First-principles data

compound, case, method, volume per cation site (at the transition state) [Å³], theoretical band gap (at the transition state) [eV]
polar orthorhombic (Pca21) ZrO₂, "(001) film at +1% in-plane biaxial strain, single-domain switching, polar and nonpolar (spacer) layers trading places", r²SCAN+rVV10, 34.49, 4.72